Calculated properties

Q: What does PBEsol on r2SCAN geometries give for the recoil ejection of Si2HCl3 from the surface of (100) silicon substrate, originally bare with buckled dimers in a p(2×2) pattern, that has taken up 6.8 × 10¹⁴ HCl/cm² (entire Si₂HCl₃ fragment knocked perpendicularly away from the surface, initially held by 2 Si–Si bonds with its Si atom 3.16 Å lower than the highest atom, lateral cell area 1.18 nm², 0 K) (remark: the same calculation in r2SCAN missed its lab check on differences between elements' cohesive energies)?
A: The frozen-atom removal energy (to take neutral Si2HCl3 far away with every atom frozen) is 4.88 eV.

Task: estimate the r2SCAN+rVV10 on r2SCAN geometries result for the recoil ejection of Hf from the surface of (1̄11) surface of monoclinic HfO₂, hydroxylated with 2.3 terminal and 2.3 bridging OH groups per nm², after exchange of OH for F at 4.6 per nm² (Hf pushed directly away from the surface along its normal, 5 Hf-O and 2 Hf-F bonds holding it, 1.19 Å beneath the uppermost atom, 1.31 nm² cell at 0 K) (remark: not checked against measurements).
Answer: frozen-atom removal energy (to take neutral Hf far away with every atom frozen) 26.01 eV

Task: estimate the r2SCAN+rVV10 on r2SCAN geometries result for the recoil ejection of TiF from the surface of initially bare TiN(100), then modified (added F: 22.4 per nm²) (kick along the outward normal to the group TiF as a whole, which has 5 Ti-N bonds to the surface and whose Ti lies 1.77 Å below the highest atom, 0.71 nm² cell at 0 K) (remark: not checked against measurements).
Answer: frozen-atom removal energy (to take neutral TiF far away with every atom frozen) 10.25 eV

Q: What does RPBE on r2SCAN geometries give for the recoil ejection of SiCl(NH2) from the surface of reconstructed a-Si₃N₄ surface with NH₂ and NH groups, further modified with 3.4 HCl per nm² (center-of-mass impulse on SiCl(NH₂) along the outward normal, with its Si atom 1.89 Å below the highest atom and 2 Si-N bonds to the substrate, cell area 1.16 nm², T = 0 K) (remark: not checked against measurements; a learned potential made the glass)?
A: The frozen-atom removal energy (to take neutral SiCl(NH2) far away with every atom frozen) is 6.65 eV.

Q: What does DFT-r2SCAN give for the recoil ejection of O from the surface of O/Ru(0001) at a coverage of 11.9 atoms/nm² (O recoil perpendicular to and away from the surface, outermost site, 3 O–Ru surface bonds, cell area 0.76 nm², 0 K) (remark: this method missed its lab check on differences between elements' cohesive energies)?
A: The frozen-atom removal energy (to take neutral O far away with every atom frozen) is 5.06 eV.

Q: What does r2SCAN+rVV10 on r2SCAN geometries give for the recoil ejection of MoBr from the surface of Br/Mo(110) at a coverage of 4.8 atoms/nm² (kick along the outward normal to the group MoBr as a whole with ligands that it shared with its neighbours, which has 10 Mo-Mo and 2 Br-Mo bonds to the surface and whose Mo lies 2.13 Å below the highest atom, 0.84 nm² cell at 0 K) (remark: the same calculation in r2SCAN missed its lab check on differences between elements' cohesive energies)?
A: The frozen-atom removal energy (to take neutral MoBr far away with every atom frozen) is 9.04 eV.

Q: What does DFT-r2SCAN give for the recoil ejection of CuCl from the surface of Cl/Cu(111) at a coverage of 9.1 atoms/nm² (CuCl kicked as a unit along the outward surface normal, shared ligands included, bound by 9 Cu-Cu, 2 Cu-Cl and 2 Cl-Cu bonds, Cu 1.60 Å below the topmost atom, 0.66 nm² supercell, T = 0 K) (remark: this method missed its lab check on differences between elements' cohesive energies)?
A: The frozen-atom removal energy (to take neutral CuCl far away with every atom frozen) is 4.20 eV.

Task: estimate the RPBE on r2SCAN geometries result for the recoil ejection of Si from the surface of α-cristobalite SiO2(101) with 4.9 Cl per nm² (kick along the outward normal to the Si atom, which has 4 Si-O bonds to the surface and lies 3.37 Å below the highest atom, 1.63 nm² cell at 0 K) (remark: not checked against measurements).
Answer: frozen-atom removal energy (to take neutral Si far away with every atom frozen) 19.86 eV